SrHgHfZrO<sub>6</sub> [Pc], temperature: 300, mass of: Hg, mass: 260.0; Boltzmann equation in the hybrid HSE06, with Hg's mass set to 260; κ<sub>C</sub>/(κ<sub>P</sub> + κ<sub>C</sub>) at T = 300 K (phonon BTE, HSE06, mass substitution on one element) 23.70 %; relative contribution of four-phonon processes to the scattering of heat-carrying modes at 300 K, from the HSE06 Boltzmann transport equation with the atomic mass of one element modified 8.7 %; 50% heat accumulation mean free path Λ<sub>50</sub> at 300 K from the Boltzmann transport equation (HSE06, mass substitution on one element) 5.2 nm; κ<sub>L</sub> along a at 300 K (HSE06 BTE, one element's mass changed) 2.07 W/m-K; κ<sub>L</sub> along b at 300 K (BTE, HSE06, one element's mass modified) 1.75 W/m-K; lattice thermal conductivity along the c axis at 300 K (BTE, HSE06) with the atomic mass of one element altered 2.06 W/m-K
CuAu-ordered GaAlN<sub>2</sub>, temperature: 300, grain: 20, mass of: Al, mass: 69.7; Boltzmann equation in the hybrid HSE06, with Al's mass set to 69.7; κ<sub>C</sub>/(κ<sub>P</sub> + κ<sub>C</sub>) at T = 300 K (phonon BTE, HSE06, mass substitution on one element) 0.02 %; relative contribution of four-phonon processes to the scattering of heat-carrying modes at 300 K, from the HSE06 Boltzmann transport equation with the atomic mass of one element modified 5.7 %; 50% heat accumulation mean free path Λ<sub>50</sub> at 300 K from the Boltzmann transport equation (HSE06, mass substitution on one element) 238.1 nm; κ<sub>L</sub> along a at 300 K (HSE06 BTE, one element's mass changed) 235.20 W/m-K; κ<sub>L</sub> along b at 300 K (BTE, HSE06, one element's mass modified) 235.20 W/m-K; lattice thermal conductivity along the c axis at 300 K (BTE, HSE06) with the atomic mass of one element altered 221.25 W/m-K
Ga4Al3Ge14P7 [Pmm2], temperature: 300, mass of: Al, mass: 69.7; Boltzmann equation in the hybrid HSE06, with Al's mass set to 69.7; κ<sub>C</sub>/(κ<sub>P</sub> + κ<sub>C</sub>) at T = 300 K (phonon BTE, HSE06, mass substitution on one element) 1.47 %; relative contribution of four-phonon processes to the scattering of heat-carrying modes at 300 K, from the HSE06 Boltzmann transport equation with the atomic mass of one element modified 7.7 %; 50% heat accumulation mean free path Λ<sub>50</sub> at 300 K from the Boltzmann transport equation (HSE06, mass substitution on one element) 410.3 nm; κ<sub>L</sub> along a at 300 K (HSE06 BTE, one element's mass changed) 42.64 W/m-K; κ<sub>L</sub> along b at 300 K (BTE, HSE06, one element's mass modified) 27.82 W/m-K; lattice thermal conductivity along the c axis at 300 K (BTE, HSE06) with the atomic mass of one element altered 34.22 W/m-K
CaPt<sub>2</sub>SnO<sub>6</sub> [P2/m], temperature: 300, mass of: Pt, mass: 48.0; Boltzmann equation in the hybrid HSE06, with Pt's mass set to 48; κ<sub>C</sub>/(κ<sub>P</sub> + κ<sub>C</sub>) at T = 300 K (phonon BTE, HSE06, mass substitution on one element) 0.88 %; relative contribution of four-phonon processes to the scattering of heat-carrying modes at 300 K, from the HSE06 Boltzmann transport equation with the atomic mass of one element modified 4.5 %; 50% heat accumulation mean free path Λ<sub>50</sub> at 300 K from the Boltzmann transport equation (HSE06, mass substitution on one element) 191.3 nm; κ<sub>L</sub> along a at 300 K (HSE06 BTE, one element's mass changed) 23.93 W/m-K; κ<sub>L</sub> along b at 300 K (BTE, HSE06, one element's mass modified) 34.55 W/m-K; lattice thermal conductivity along the c axis at 300 K (BTE, HSE06) with the atomic mass of one element altered 25.18 W/m-K
sodium cuprate(III) [C2/m], temperature: 300, mass of: Na, mass: 6.9; Boltzmann equation in the hybrid HSE06, with Na's mass set to 6.9; κ<sub>C</sub>/(κ<sub>P</sub> + κ<sub>C</sub>) at T = 300 K (phonon BTE, HSE06, mass substitution on one element) 0.91 %; relative contribution of four-phonon processes to the scattering of heat-carrying modes at 300 K, from the HSE06 Boltzmann transport equation with the atomic mass of one element modified 11.4 %; 50% heat accumulation mean free path Λ<sub>50</sub> at 300 K from the Boltzmann transport equation (HSE06, mass substitution on one element) 42.9 nm; κ<sub>L</sub> along a at 300 K (HSE06 BTE, one element's mass changed) 6.55 W/m-K; κ<sub>L</sub> along b at 300 K (BTE, HSE06, one element's mass modified) 74.91 W/m-K; lattice thermal conductivity along the c axis at 300 K (BTE, HSE06) with the atomic mass of one element altered 6.86 W/m-K
BaSrAlTaO<sub>6</sub> [F-43m], temperature: 300, mass of: Ba, mass: 87.6; Boltzmann equation in the hybrid HSE06, with Ba's mass set to 87.6; κ<sub>C</sub>/(κ<sub>P</sub> + κ<sub>C</sub>) at T = 300 K (phonon BTE, HSE06, mass substitution on one element) 5.75 %; relative contribution of four-phonon processes to the scattering of heat-carrying modes at 300 K, from the HSE06 Boltzmann transport equation with the atomic mass of one element modified 8.6 %; 50% heat accumulation mean free path Λ<sub>50</sub> at 300 K from the Boltzmann transport equation (HSE06, mass substitution on one element) 31.0 nm; κ<sub>L</sub> along a at 300 K (HSE06 BTE, one element's mass changed) 6.38 W/m-K; κ<sub>L</sub> along b at 300 K (BTE, HSE06, one element's mass modified) 6.38 W/m-K; lattice thermal conductivity along the c axis at 300 K (BTE, HSE06) with the atomic mass of one element altered 6.38 W/m-K
BeCoAlO<sub>4</sub> [P4<sub>1</sub>22], temperature: 300, mass of: Be, mass: 24.3; Boltzmann equation in the hybrid HSE06, with Be's mass set to 24.3; κ<sub>C</sub>/(κ<sub>P</sub> + κ<sub>C</sub>) at T = 300 K (phonon BTE, HSE06, mass substitution on one element) 1.98 %; relative contribution of four-phonon processes to the scattering of heat-carrying modes at 300 K, from the HSE06 Boltzmann transport equation with the atomic mass of one element modified 1.7 %; 50% heat accumulation mean free path Λ<sub>50</sub> at 300 K from the Boltzmann transport equation (HSE06, mass substitution on one element) 87.9 nm; κ<sub>L</sub> along a at 300 K (HSE06 BTE, one element's mass changed) 35.74 W/m-K; κ<sub>L</sub> along b at 300 K (BTE, HSE06, one element's mass modified) 35.74 W/m-K; lattice thermal conductivity along the c axis at 300 K (BTE, HSE06) with the atomic mass of one element altered 38.50 W/m-K
RhSbO<sub>4</sub> [I4<sub>1</sub>md], temperature: 300, mass of: Rh, mass: 45.3; Boltzmann equation in the hybrid HSE06, with Rh's mass set to 45.3; κ<sub>C</sub>/(κ<sub>P</sub> + κ<sub>C</sub>) at T = 300 K (phonon BTE, HSE06, mass substitution on one element) 1.25 %; relative contribution of four-phonon processes to the scattering of heat-carrying modes at 300 K, from the HSE06 Boltzmann transport equation with the atomic mass of one element modified 8.6 %; 50% heat accumulation mean free path Λ<sub>50</sub> at 300 K from the Boltzmann transport equation (HSE06, mass substitution on one element) 131.7 nm; κ<sub>L</sub> along a at 300 K (HSE06 BTE, one element's mass changed) 32.32 W/m-K; κ<sub>L</sub> along b at 300 K (BTE, HSE06, one element's mass modified) 32.32 W/m-K; lattice thermal conductivity along the c axis at 300 K (BTE, HSE06) with the atomic mass of one element altered 44.18 W/m-K
SrCaS<sub>2</sub> [R-3m], temperature: 300, mass of: Sr, mass: 40.1; Boltzmann equation in the hybrid HSE06, with Sr's mass set to 40.1; κ<sub>C</sub>/(κ<sub>P</sub> + κ<sub>C</sub>) at T = 300 K (phonon BTE, HSE06, mass substitution on one element) 1.13 %; relative contribution of four-phonon processes to the scattering of heat-carrying modes at 300 K, from the HSE06 Boltzmann transport equation with the atomic mass of one element modified 18.5 %; 50% heat accumulation mean free path Λ<sub>50</sub> at 300 K from the Boltzmann transport equation (HSE06, mass substitution on one element) 32.9 nm; κ<sub>L</sub> along a at 300 K (HSE06 BTE, one element's mass changed) 16.56 W/m-K; κ<sub>L</sub> along b at 300 K (BTE, HSE06, one element's mass modified) 16.56 W/m-K; lattice thermal conductivity along the c axis at 300 K (BTE, HSE06) with the atomic mass of one element altered 17.48 W/m-K
ThMgAsN [P4/nmm], temperature: 300, mass of: Th, mass: 124.0; Boltzmann equation in the hybrid HSE06, with Th's mass set to 124; κ<sub>C</sub>/(κ<sub>P</sub> + κ<sub>C</sub>) at T = 300 K (phonon BTE, HSE06, mass substitution on one element) 1.20 %; relative contribution of four-phonon processes to the scattering of heat-carrying modes at 300 K, from the HSE06 Boltzmann transport equation with the atomic mass of one element modified 7.0 %; 50% heat accumulation mean free path Λ<sub>50</sub> at 300 K from the Boltzmann transport equation (HSE06, mass substitution on one element) 31.1 nm; κ<sub>L</sub> along a at 300 K (HSE06 BTE, one element's mass changed) 16.05 W/m-K; κ<sub>L</sub> along b at 300 K (BTE, HSE06, one element's mass modified) 16.05 W/m-K; lattice thermal conductivity along the c axis at 300 K (BTE, HSE06) with the atomic mass of one element altered 3.95 W/m-K
MgGa<sub>2</sub>N<sub>2</sub> [R-3m], temperature: 300, mass of: Mg, mass: 4.0; Boltzmann equation in the hybrid HSE06, with Mg's mass set to 4; κ<sub>C</sub>/(κ<sub>P</sub> + κ<sub>C</sub>) at T = 300 K (phonon BTE, HSE06, mass substitution on one element) 0.71 %; relative contribution of four-phonon processes to the scattering of heat-carrying modes at 300 K, from the HSE06 Boltzmann transport equation with the atomic mass of one element modified 3.5 %; 50% heat accumulation mean free path Λ<sub>50</sub> at 300 K from the Boltzmann transport equation (HSE06, mass substitution on one element) 103.5 nm; κ<sub>L</sub> along a at 300 K (HSE06 BTE, one element's mass changed) 34.32 W/m-K; κ<sub>L</sub> along b at 300 K (BTE, HSE06, one element's mass modified) 34.32 W/m-K; lattice thermal conductivity along the c axis at 300 K (BTE, HSE06) with the atomic mass of one element altered 35.87 W/m-K
Al3Ge2Sb3 [R3m], temperature: 300, mass of: Ge, mass: 122.0; Boltzmann equation in the hybrid HSE06, with Ge's mass set to 122; κ<sub>C</sub>/(κ<sub>P</sub> + κ<sub>C</sub>) at T = 300 K (phonon BTE, HSE06, mass substitution on one element) 0.70 %; relative contribution of four-phonon processes to the scattering of heat-carrying modes at 300 K, from the HSE06 Boltzmann transport equation with the atomic mass of one element modified 12.8 %; 50% heat accumulation mean free path Λ<sub>50</sub> at 300 K from the Boltzmann transport equation (HSE06, mass substitution on one element) 136.2 nm; κ<sub>L</sub> along a at 300 K (HSE06 BTE, one element's mass changed) 25.67 W/m-K; κ<sub>L</sub> along b at 300 K (BTE, HSE06, one element's mass modified) 25.67 W/m-K; lattice thermal conductivity along the c axis at 300 K (BTE, HSE06) with the atomic mass of one element altered 17.34 W/m-K
Ta<sub>2</sub>Ni<sub>2</sub>InGa [P-4m2], temperature: 300, mass of: Ni, mass: 195.0; Boltzmann equation in the hybrid HSE06, with Ni's mass set to 195; κ<sub>C</sub>/(κ<sub>P</sub> + κ<sub>C</sub>) at T = 300 K (phonon BTE, HSE06, mass substitution on one element) 0.69 %; relative contribution of four-phonon processes to the scattering of heat-carrying modes at 300 K, from the HSE06 Boltzmann transport equation with the atomic mass of one element modified 3.8 %; 50% heat accumulation mean free path Λ<sub>50</sub> at 300 K from the Boltzmann transport equation (HSE06, mass substitution on one element) 47.4 nm; κ<sub>L</sub> along a at 300 K (HSE06 BTE, one element's mass changed) 13.72 W/m-K; κ<sub>L</sub> along b at 300 K (BTE, HSE06, one element's mass modified) 13.72 W/m-K; lattice thermal conductivity along the c axis at 300 K (BTE, HSE06) with the atomic mass of one element altered 11.39 W/m-K
LaWB4 [Pbam], temperature: 300, mass of: B, mass: 30.0; Boltzmann equation in the hybrid HSE06, with B's mass set to 30; κ<sub>C</sub>/(κ<sub>P</sub> + κ<sub>C</sub>) at T = 300 K (phonon BTE, HSE06, mass substitution on one element) 1.10 %; relative contribution of four-phonon processes to the scattering of heat-carrying modes at 300 K, from the HSE06 Boltzmann transport equation with the atomic mass of one element modified 1.3 %; 50% heat accumulation mean free path Λ<sub>50</sub> at 300 K from the Boltzmann transport equation (HSE06, mass substitution on one element) 127.7 nm; κ<sub>L</sub> along a at 300 K (HSE06 BTE, one element's mass changed) 17.49 W/m-K; κ<sub>L</sub> along b at 300 K (BTE, HSE06, one element's mass modified) 14.62 W/m-K; lattice thermal conductivity along the c axis at 300 K (BTE, HSE06) with the atomic mass of one element altered 26.99 W/m-K
Co<sub>3</sub>AlO<sub>6</sub> [R3], temperature: 300, mass of: Co, mass: 27.0; Boltzmann equation in the hybrid HSE06, with Co's mass set to 27; κ<sub>C</sub>/(κ<sub>P</sub> + κ<sub>C</sub>) at T = 300 K (phonon BTE, HSE06, mass substitution on one element) 0.23 %; relative contribution of four-phonon processes to the scattering of heat-carrying modes at 300 K, from the HSE06 Boltzmann transport equation with the atomic mass of one element modified 1.7 %; 50% heat accumulation mean free path Λ<sub>50</sub> at 300 K from the Boltzmann transport equation (HSE06, mass substitution on one element) 104.8 nm; κ<sub>L</sub> along a at 300 K (HSE06 BTE, one element's mass changed) 74.07 W/m-K; κ<sub>L</sub> along b at 300 K (BTE, HSE06, one element's mass modified) 74.07 W/m-K; lattice thermal conductivity along the c axis at 300 K (BTE, HSE06) with the atomic mass of one element altered 85.59 W/m-K
SnGeO<sub>4</sub> [I4<sub>1</sub>md], temperature: 300, mass of: Ge, mass: 118.7; Boltzmann equation in the hybrid HSE06, with Ge's mass set to 118.7; κ<sub>C</sub>/(κ<sub>P</sub> + κ<sub>C</sub>) at T = 300 K (phonon BTE, HSE06, mass substitution on one element) 2.82 %; relative contribution of four-phonon processes to the scattering of heat-carrying modes at 300 K, from the HSE06 Boltzmann transport equation with the atomic mass of one element modified 6.0 %; 50% heat accumulation mean free path Λ<sub>50</sub> at 300 K from the Boltzmann transport equation (HSE06, mass substitution on one element) 43.2 nm; κ<sub>L</sub> along a at 300 K (HSE06 BTE, one element's mass changed) 14.28 W/m-K; κ<sub>L</sub> along b at 300 K (BTE, HSE06, one element's mass modified) 14.28 W/m-K; lattice thermal conductivity along the c axis at 300 K (BTE, HSE06) with the atomic mass of one element altered 27.14 W/m-K